According to HISS, an O vacancy near the interface of amorphous SiO2 on amorphous InGaZnO4 (2.2 Å into the amorphous InGaZnO4 from interface 1, total charge 0, reaction: the O vacancy + H2 → 2 H on its cations) (remark: one path at one site in one model; may include a change elsewhere in the stack; not checked against measurements) has a forward barrier of 0.80 eV, a reverse barrier of 0.88 eV and a reaction energy (final less initial state) of -0.08 eV.
According to RPBE, a near-interface N dangling bond with two N-Si back bonds in a nitrided-SiO2/Si(110) stack (0.3 Å into the amorphous SiO2 from interface 2, total charge 0, reaction: N• + H2 → N-H + H) (remark: one path at one site in one model; the released atom ends up bonded, not free; not checked against measurements) has a forward barrier of 0.72 eV, a reverse barrier of 1.72 eV and a reaction energy (final less initial state) of -1.00 eV.
At the HSE level, regular Al-O bond near the a-Al2O3/a-In3GaZn2O8 interface (0.1 Å into the amorphous In3GaZn2O8 from interface 1, total charge 0, reaction: Al-O + H2 → Al-H + H-O) (remark: one path at one site in one model; not checked against measurements) shows a forward barrier of 2.06 eV, a reverse barrier of 0.96 eV and a reaction energy (final less initial state) of 1.11 eV.
At the HISS level, regular O site near the interface between amorphous InGaZnO4 and amorphous HfO2 on top of it (1.8 Å into the amorphous HfO2 from interface 1, total charge +1, reaction: O-H → H on another O, sought towards the channel's middle) (remark: one path at one site in one model; not checked against measurements) shows a forward barrier of 0.32 eV, a reverse barrier of 0.54 eV and a reaction energy (final less initial state) of -0.22 eV.
At the RPBE level, dangling bond on a silicon atom with two Si and one O nearest neighbors, in the vicinity of the interface of the Si(001)/SiO2/HfO2 stack (0.6 Å into the Si from interface 1, the upper (001) face of Si against SiO2, total charge 0, reaction: Si• + HCl → Si-Cl + H) (remark: one path at one site in one model; the released atom ends up bonded, not free; not checked against measurements) shows a forward barrier of 0.44 eV.
At the r²SCAN level, an unsaturated bond on a Si atom bonded to three C atoms, close to the interface of Al2O3 on 4H-SiC(0001) (0.8 Å into the 4H-SiC from interface 1, the Si face, (0001), of 4H-SiC against Al2O3, total charge +1, reaction: Si-H + H on an anion → bare Si + H2) (remark: one path at one site in one model; the same calculation in HSE06 missed its lab check) shows a forward barrier of 1.56 eV, a reverse barrier of 0.04 eV and a reaction energy (final less initial state) of 1.52 eV.
According to RPBE, a Si_3≡C• defect near the interface of SiO2 on the polar faces of 4H-SiC (0.8 Å into the 4H-SiC from interface 2, the C face, (000-1), of 4H-SiC against SiO2, total charge 0, reaction: C• + H2O → C-OH + H) (remark: one path at one site in one model; the released atom ends up bonded, not free; an end point may not be fully relaxed; the path dips below its start; not checked against measurements) has a forward barrier of 3.01 eV and a reaction energy (final less initial state) of 2.19 eV.
At the HSE level, V_O near the SiO2/Si0.75Ge0.25(001) interface, Si0.75Ge0.25 strained to Si (0.9 Å into the Si0.75Ge0.25 from interface 1, total charge +1, reaction: Si-H-Si → Si-Si + H on a nearby anion) (remark: one path at one site in one model; not checked against measurements) shows a forward barrier of 1.76 eV, a reverse barrier of 1.02 eV and a reaction energy (final less initial state) of 0.74 eV.
At the HISS level, an O vacancy near the interface of amorphous Al2O3 on amorphous InGaZnO4 (1.6 Å into the amorphous InGaZnO4 from interface 2, total charge 0, reaction: the O vacancy + H2 → 2 H on its cations) (remark: one path at one site in one model; not checked against measurements) shows a forward barrier of 1.43 eV, a reverse barrier of 1.09 eV and a reaction energy (final less initial state) of 0.34 eV.
At the r²SCAN level, a-HfO2/a-In2O3 interface with a nearby oxygen vacancy (0.0 Å into the amorphous HfO2 from interface 1, total charge +1, reaction: H in the O vacancy → the vacancy + H on a nearby anion) (remark: one path at one site in one model; may include a change elsewhere in the stack; more than one step, with one saddle converged; not checked against measurements) shows a forward barrier of 2.12 eV.
At the r2SCAN+rVV10 level, a Si dangling bond (backed by two Si and one O) near the interface of Hf0.5Zr0.5O2/SiO2 on Si(001) (0.6 Å into the Si from interface 1, the upper (001) face of Si against SiO2, total charge 0, reaction: Si• + H2 → Si-H + H) (remark: one path at one site in one model; the released atom ends up bonded, not free; the same calculation in HSE06 missed its lab check) shows a forward barrier of 0.83 eV, a reverse barrier of 0.68 eV and a reaction energy (final less initial state) of 0.15 eV.
At the r2SCAN+rVV10 level, a regular Si-O bond near the interface of orthorhombic Hf0.5Zr0.5O2(100) on amorphous SiO2 (0.6 Å into the amorphous SiO2 from interface 1, total charge 0, reaction: Si-O + H2 → Si-H + H-O) (remark: one path at one site in one model; may include a change elsewhere in the stack; not checked against measurements) shows a forward barrier of 2.78 eV, a reverse barrier of 0.57 eV and a reaction energy (final less initial state) of 2.21 eV.
At the LC-ωPBE level, trivalent Si center back-bonded to two N atoms and one O atom near the Si(001)/Si2N2O interface (3.5 Å into the amorphous Si2N2O from interface 1, total charge 0, reaction: Si• + H2O → Si-OH + H) (remark: one path at one site in one model; the released atom ends up bonded, not free; not checked against measurements) shows a forward barrier of 1.20 eV, a reverse barrier of 1.22 eV and a reaction energy (final less initial state) of -0.02 eV.
According to HISS, an O vacancy near the interface of amorphous HfO2 on amorphous InGaZn4O7 (0.2 Å into the amorphous HfO2 from interface 1, total charge +2, reaction: H in the O vacancy + H on a nearby anion → the vacancy + H2) (remark: one path at one site in one model; may include a change elsewhere in the stack; not checked against measurements) has a forward barrier of 1.14 eV, a reverse barrier of 1.40 eV and a reaction energy (final less initial state) of -0.26 eV.
According to r²SCAN, a regular O atom near the interface of amorphous HfO2 on amorphous InGa3Zn2O8 (4.1 Å into the amorphous InGa3Zn2O8 from interface 1, total charge +1, reaction: O-H → H on another O, sought towards the channel's middle) (remark: one path at one site in one model; not checked against measurements) has a forward barrier of 0.28 eV, a reverse barrier of 0.10 eV and a reaction energy (final less initial state) of 0.18 eV.
At the HISS level, a-Al2O3/a-InGaZn4O7 interface with a nearby oxygen vacancy (1.0 Å into the amorphous InGaZn4O7 from interface 1, total charge +1, reaction: H in the O vacancy → the vacancy + H on a nearby anion) (remark: one path at one site in one model; not checked against measurements) shows a forward barrier of 1.99 eV, a reverse barrier of 1.69 eV and a reaction energy (final less initial state) of 0.30 eV.
At the r²SCAN level, a regular Al-O bond near the interface of orthorhombic Hf0.5Zr0.5O2(100) on amorphous Al2O3 (1.1 Å into the amorphous Al2O3 from interface 1, total charge 0, reaction: Al-O + H2 → Al-H + H-O) (remark: one path at one site in one model; an end point may not be fully relaxed; not checked against measurements) shows a forward barrier of 0.71 eV, a reverse barrier of 0.39 eV and a reaction energy (final less initial state) of 0.32 eV.
At the HSE level, a near-interface oxygen vacancy at the Al2O3/In0.5Ga0.5As(001) interface with cation termination (2.0 Å into the amorphous Al2O3 from interface 1, the upper cation-terminated (001) face of In0.5Ga0.5As against Al2O3, total charge +1, reaction: H in the O vacancy → the vacancy + H on a nearby anion) (remark: one path at one site in one model; the reactants have a lower arrangement; not checked against measurements) shows a forward barrier of 0.65 eV.
According to r2SCAN+rVV10, the •Si≡N3 defect near the interface of Si3N4 on polar-face GaN (1.0 Å into the amorphous Si3N4 from interface 2, the N face, (000-1), of GaN against Si3N4, total charge 0, reaction: Si-H + NH3 → Si-NH2 + H2) (remark: one path at one site in one model; not checked against measurements) has a forward barrier of 2.01 eV, a reverse barrier of 1.18 eV and a reaction energy (final less initial state) of 0.83 eV.
According to r²SCAN, a regular As-As bond near the Al2O3/As-terminated GaAs(001) interface (1.0 Å into the GaAs from interface 1, the upper As-terminated (001) face of GaAs against Al2O3, total charge 0, reaction: As-As + H2 → As-H + H-As) (remark: one path at one site in one model; not checked against measurements) has a forward barrier of 1.39 eV, a reverse barrier of 0.94 eV and a reaction energy (final less initial state) of 0.45 eV.
At the HSE level, a-HfO2/a-SiO2 interface with a nearby oxygen vacancy (0.3 Å into the amorphous HfO2 from interface 1, total charge +2, reaction: H in the O vacancy + H on a nearby anion → the vacancy + H2) (remark: one path at one site in one model; may include a change elsewhere in the stack; not checked against measurements) shows a forward barrier of 2.03 eV, a reverse barrier of 1.65 eV and a reaction energy (final less initial state) of 0.39 eV.
At the HISS level, a-Al2O3/a-SiO2 interface with a nearby oxygen vacancy (6.1 Å into the amorphous SiO2 from interface 1, total charge 0, reaction: among the atoms of Si-Si + H2, a step that breaks H-H and forms Si-H and Si-H) (remark: one path at one site in one model; a more direct path may be much lower; may include a change elsewhere in the stack; not checked against measurements) shows a forward barrier of 1.04 eV and a reverse barrier of 4.29 eV.
At the r2SCAN+rVV10 level, threefold-coordinated Si atom bonded to two Si and one O, close to the Al2O3/Si(001) interface (0.6 Å into the Si from interface 1, the upper (001) face of Si against Al2O3, total charge 0, reaction: Si• + H2O → Si-OH + H) (remark: one path at one site in one model; the released atom ends up bonded, not free; an end point may not be fully relaxed; more than one step, with one saddle converged; the path dips below its start; not checked against measurements) shows a forward barrier of 0.26 eV.
According to HISS, a Ge dangling bond (backed by three Ge) near the interface of Al2O3 on Ge(001) (0.7 Å into the Ge from interface 1, the upper (001) face of Ge against Al2O3, total charge +1, reaction: among the atoms of Ge-H + H in a bond of the channel, a step that breaks Ge-Ge, Ge-H, Ge-O and Ge-H and forms Ge-Ge, Ge-O and O-H) (remark: one path at one site in one model; a more direct path may be much lower; an end point may not be fully relaxed; the start is hardly a minimum; more than one step, with one saddle converged; not checked against measurements) has a forward barrier of 0.08 eV.